Computed values

Calculations on the gas-phase reaction GeH2(NH2Me) → GeH2 + MeNH2 with PBE0-D3(BJ) (remark: not checked against measurements) yield a bond dissociation enthalpy (BDE) at 298 K of 115.7 kJ/mol and a ΔS of reaction at T = 298 K and p = 1 bar of 141 J/(mol K). With PBE0-D3(BJ), we obtain for the gas-phase reaction Pt(CO)3(NH3) → Pt(CO)2(NH3) + CO (remark: not checked against measurements) a bond dissociation enthalpy (BDE) at 298 K of 74.8 kJ/mol and a ΔS of reaction at T = 298 K and p = 1 bar of 155 J/(mol K). Calculations on the gas-phase reaction TiCl3(OPh) → TiCl3 + OPh with ωB97M-V//PBE0-D3(BJ) (remark: not checked against measurements; unsure, as CCSD(T) disagrees) yield a bond dissociation enthalpy (BDE) at 298 K of 294.3 kJ/mol, a reaction free energy at 298 K and 1 bar of 245 kJ/mol, a reaction free energy at 500 K and 1 bar of 209 kJ/mol and a reaction free energy at 700 K and 1 bar of 173 kJ/mol. Calculations on the gas-phase reaction TiCl2(OH)2 → TiCl(OH)2 + Cl with r2SCAN-D4//PBE0-D3(BJ) yield a bond dissociation enthalpy (BDE) at 298 K of 423.5 kJ/mol. Calculations on the gas-phase reaction BeBr2 → BeBr + Br with ωB97M(2)//PBE0-D3(BJ) (remark: not checked against measurements) yield a bond dissociation enthalpy (BDE) at 298 K of 463.0 kJ/mol. With CCSD(T)//PBE0-D3(BJ), we obtain for the gas-phase reaction TaF4(NH2) → TaF3(NH2) + F a bond dissociation enthalpy (BDE) at 298 K of 612.2 kJ/mol. With CCSD(T)//PBE0-D3(BJ), we obtain for the gas-phase reaction MgCp(nPr) → MgCp + nPr (remark: not checked against measurements) a bond dissociation enthalpy (BDE) at 298 K of 248.1 kJ/mol. With PBE0-D3(BJ), we obtain for the gas-phase reaction Al(nPr)3 → Al(nPr)2 + nPr (remark: not checked against measurements) a bond dissociation enthalpy (BDE) at 298 K of 310.2 kJ/mol and a ΔS of reaction at T = 298 K and p = 1 bar of 213 J/(mol K). Calculations on the gas-phase reaction YCp2(SiH3) → YCp2 + SiH3 with ωB97M(2)//PBE0-D3(BJ) (remark: not checked against measurements) yield a bond dissociation enthalpy (BDE) at 298 K of 269.8 kJ/mol. Calculations on the gas-phase reaction Ca(acnac)2 → Ca(acnac) + acnac (acnac: 4-methylamino-3-penten-2-onato) with r2SCAN-D4//PBE0-D3(BJ) (remark: not checked against measurements) yield a bond dissociation enthalpy (BDE) at 298 K of 453.2 kJ/mol. With ωB97M(2)//PBE0-D3(BJ), we obtain for the gas-phase reaction InBr3(AsH3) → InBr3 + AsH3 (remark: this method missed its lab check) a bond dissociation enthalpy (BDE) at 298 K of 52.7 kJ/mol. Calculations on the gas-phase reaction AlH2I → AlH2 + I with ωB97M-V//PBE0-D3(BJ) (remark: not checked against measurements) yield a bond dissociation enthalpy (BDE) at 298 K of 348.7 kJ/mol, a reaction free energy at 298 K and 1 bar of 313 kJ/mol, a reaction free energy at 500 K and 1 bar of 288 kJ/mol and a reaction free energy at 700 K and 1 bar of 264 kJ/mol. Calculations on the gas-phase reaction InCl2(Me-amd) → InCl2 + Me-amd (Me-amd: N,N'-dimethylacetamidinato) with ωB97M(2)//PBE0-D3(BJ) (remark: not checked against measurements) yield a bond dissociation enthalpy (BDE) at 298 K of 353.4 kJ/mol. Calculations on the gas-phase reaction RuF6 → RuF5 + F with PBE0-D3(BJ) (remark: not checked against measurements) yield a bond dissociation enthalpy (BDE) at 298 K of 168.0 kJ/mol and a ΔS of reaction at T = 298 K and p = 1 bar of 147 J/(mol K). With r2SCAN-D4//PBE0-D3(BJ), we obtain for the gas-phase reaction ZnCl(NH2) → Zn(NH2) + Cl a bond dissociation enthalpy (BDE) at 298 K of 444.3 kJ/mol. Calculations on the gas-phase reaction Sc(iPr)3 → Sc(iPr)2 + iPr with CCSD(T)//PBE0-D3(BJ) (remark: not checked against measurements) yield a bond dissociation enthalpy (BDE) at 298 K of 281.7 kJ/mol.